Computed values

Formula; Space group; Functional; Calculated energy band gap [eV]
LaEuPd6Au4 intermetallic; Immm; HISS; 0.00